Ru₂PtNi (space group R3m, No. 160) / GGA-PBEsol (remark: without LO-TO splitting) / highest phonon wavenumber at q = 0 (without LO–TO splitting) 265 cm-1
stannite Cu2CdGeSe4 (space group I-42m), Ca substituting for Cd, 1 in 4 / GGA-PBEsol / calculated occupied-unoccupied gap 0.000 eV
Nb₈Pd, thin (001)-oriented layer, t_film ≈ 14 Å, surface ∥ parent {110}_cubic, outermost Nb → Ta / HISS+SOC / D(E) averaged from about 0.2 eV below to about 0.2 eV above EF 0.820 states/eV per atom
Ti₂VSi₆ (space group C222, No. 21), neutral antisite vanadium on the silicon sublattice (next to 5 Si, 2 Ti and 3 V), 36-atom cell, μi = μi(pure element) / r2SCAN+D3(BJ) (remark: doubtful: it includes the strain energy of another functional's geometry) / defect formation energy 1.4 eV
Sc₄CS₃ (space group Cmmm, No. 65) / r²SCAN / calculated band gap 0.0 eV
α-cobalt metal (0001) (space group P6₃/mmc, No. 194), film 9.9 angstroms in thickness / DFT-LDA / specific surface energy 2.8 J m-2; vs experiment: Co (β (HCP), P63/mmc): mean surface energy 2.1 J/m²
Y₄Bi₃ (space group I4̄3d, No. 220), Yᵢ× center, cell size N_atoms = 28 / r²SCAN / largest displacement of a host atom 0.337 Å
Al2BAs3 (space group I-4m2), Ga substituting for B, 1 in 5 / GGA-PBEsol / energy of substitution -2.0 eV
gamma-disilver tungstate / GGA-PBEsol / hole effective mass mh* harmonically averaged over directions 2.234 m₀
CaAgGe₂ (space group P2₁/m, No. 11) / r²SCAN / lattice constant a 4.409 Å / unit-cell parameter b 4.248 Å / c-axis length 9.294 Å / crystallographic density Dx 5.734 g/cm3 / average nearest-neighbour interatomic distance 2.630 Å / lattice angle β of the conventional cell 102.7 degrees
AgAlSe₂O₈ (space group C2/m, No. 12), S_Se center, 1 out of 8 / GGA-PBEsol / energy of substitution -3.2 eV
TiNb₂Al₉ (space group Fmmm, No. 69), V_Nb× center, cell size N_atoms = 36 / r2SCAN+D3(BJ) / D(E) averaged from about 0.4 eV below to about 0.4 eV above EF 0.298 states/eV per atom
Ta₂NbV₂N₅ (space group P3m1, No. 156), neutral antisite vanadium on the tantalum sublattice (site 1 of 2), cell size N_atoms = 40 / GGA-PBEsol / D(E) averaged from about 0.4 eV below to about 0.4 eV above EF 0.178 states/eV per atom
Hf₄SSeTe₆ (space group Pm, No. 6) / SevenNet-0+D3(BJ) (machine-learned potential) / bulk modulus B 41 GPa
TiCoSi (space group P-62m) / HSE12s (remark: doubtful: the average over energy may be far from the value at the Fermi level itself, and can even change the other way) / D(E) averaged from about 0.4 eV below to about 0.4 eV above EF 0.319 states/eV per atom
Sc₂InSe (112̄0) (space group R3̄m, No. 166), film 5.4 angstroms in thickness / HSE / WF 3.3 eV